First-principles data

* Al substituting for Si at the TiN(001)/Si(001) interface, 1.35 x 10^14 cm^-2: r2SCAN (remark: an idealized interface; this method failed its lab check) energy relative to the main interface site (in place of Si, in the interior of Si) 1.72 eV, energy relative to the main interface site (in place of Si, in the seventh atomic layer of Si) 1.66 eV, energy relative to the main interface site (in place of Si, in the third atomic layer of Si) 1.09 eV, energy relative to the main interface site (in place of Si, in the second atomic layer of Si) 0.89 eV, energy relative to the main interface site (in place of Si, in the first atomic layer of Si) 0.00 eV
* sodium interstitial defect at the interface of SiO₂ with silicon (110), graded model, 1.59 x 10^14 cm^-2: r2SCAN (remark: energies inside the insulator are largely the cost of charging the slab; an idealized interface; this method failed its lab check) energy relative to the main interface site (as an interstitial, in the interior of Si) 2.37 eV, energy relative to the main interface site (as an interstitial, in the interface) 0.00 eV, energy relative to the main interface site (as an interstitial, in the interior of SiO2) 1.17 eV
* Se in place of Ge or Si at the interface of SiO2 on Si0.75Ge0.25(001), 1.66×10¹⁴ per cm²: r2SCAN (remark: another sort of site lies lower; energies inside the oxide are probably several eV too high; a lone dopant may differ; an idealized interface; this method failed its lab check) energy relative to the main interface site (in place of Ge, in the interior of Si0.75Ge0.25) 0.72 eV, energy relative to the main interface site (in place of Si, in the interior of Si0.75Ge0.25) 0.81 eV, energy relative to the main interface site (in place of Ge, in the sixth atomic layer of Si0.75Ge0.25) 0.78 eV, energy relative to the main interface site (in place of Si, in the third atomic layer of Si0.75Ge0.25) 0.14 eV, energy relative to the main interface site (in place of Ge, in the third atomic layer of Si0.75Ge0.25) 0.00 eV, energy relative to the main interface site (in place of Si, in the second atomic layer of Si0.75Ge0.25) 0.11 eV
* Sb impurity on a mixed (Ge,Si) site at the interface between PtSi(110) and Si₀.₅Ge₀.₅(111), 1.25 x 10^14 cm^-2: r2SCAN (remark: a lone dopant may differ; an idealized interface; this method failed its lab check) energy relative to the main interface site (in place of Ge, in the first atomic layer of Si0.5Ge0.5) 0.00 eV, energy relative to the main interface site (in place of Si, in the first atomic layer of Si0.5Ge0.5) 0.09 eV, energy relative to the main interface site (in place of Si, in the interior of PtSi) 1.75 eV
* phosphorus replacing silicon at the interface between IrSi(001) and Si(111), 1.3 x 10^14 cm^-2: r2SCAN (remark: the contact is strongly strained; an idealized interface; this method failed its lab check) energy relative to the main interface site (in place of Si, in the interior of Si) 0.66 eV, energy relative to the main interface site (in place of Si, in the sixth atomic layer of Si) 0.55 eV, energy relative to the main interface site (in place of Si, in the third atomic layer of Si) 0.32 eV, energy relative to the main interface site (in place of Si, in the second atomic layer of Si) 0.11 eV, energy relative to the main interface site (in place of Si, in the first atomic layer of Si) 0.00 eV, energy relative to the main interface site (in place of Si, in the first atomic layer of IrSi) 0.12 eV
* In in place of Ge or Si at the interface of Ge on Si(001), 1.69×10¹⁴ per cm²: HSE06 energy relative to the main interface site (in place of Si, in the interior of Si) 0.58 eV, energy relative to the main interface site (in place of Ge, in the second atomic layer of Ge) 0.00 eV, energy relative to the main interface site (in place of Ge, in the interior of Ge) -0.07 eV
* Ga substituting for Si at the NiSi₂(001)/Si(001) interface, 1.69 x 10^14 cm^-2: r2SCAN (remark: an idealized interface; this method failed its lab check) energy relative to the main interface site (in place of Si, in the interior of Si) 0.80 eV, energy relative to the main interface site (in place of Si, in the seventh atomic layer of Si) 0.68 eV, energy relative to the main interface site (in place of Si, in the third atomic layer of Si) 0.24 eV, energy relative to the main interface site (in place of Si, in the second atomic layer of Si) 0.14 eV, energy relative to the main interface site (in place of Si, in the first atomic layer of Si) 0.15 eV, energy relative to the main interface site (in place of Si, in the second atomic layer of NiSi2) 0.00 eV
* In in place of Si at the interface of SiO2 on Si(110), abrupt model, 1.59×10¹⁴ per cm²: HSE06 (remark: energies inside the insulator are largely the cost of charging the slab; an idealized interface; this method failed its lab check) energy relative to the main interface site (in place of Si, in the interior of Si) 0.21 eV, energy relative to the main interface site (in place of Si, in the third atomic layer of Si) 0.00 eV, energy relative to the main interface site (in place of Si, in the second atomic layer of Si) 0.01 eV